Compound	Case	Theory	Remark	Charge-state transition level (+3/+2) referenced to the VBM [eV]	Charge-state transition level (+3/+2) under the CBM [eV]
monoclinic HfO₂	carbon in an interstitial position, net spin moment: 1 μB for charge +3, 0 μB for charge +2, metastable defect configuration for charge +2	HSE06	one charge is never the lowest (negative U)	2.38	3.34